1. SrScPd2Al in I-4m2, (100) surface, 4.3-Å-thick slab: r²SCAN calculated E_g 0.00 eV
2. Ru5AuGa6 in Immm, (001) surface, 19.1 Å film: TM calculated E_g 0.00 eV
3. Ni2AgCu5 in Pmm2, (110) surface, 10.4-Å-thick slab: r²SCAN calculated E_g 0.00 eV
4. TiMo2Al2, (100) film, about 10 Å thick (on the ordered crystal's own axes): HISS calculated E_g 0.00 eV
5. NaLi4NBr2 in R-3m, (11-20) surface, 5.7-Å-thick slab: HSE12s calculated E_g 2.40 eV
6. Hg2ZnSTe2 in P3m1, (11-20) surface, 4.4 Å film: GGA-PBEsol calculated E_g 1.59 eV
7. Pd2AuZn6 in P-62m: r²SCAN calculated E_g 0.00 eV
8. Ir8Cu in I4/mmm, (100) surface, 8.1-Å-thick slab: GGA-PBEsol calculated E_g 0.00 eV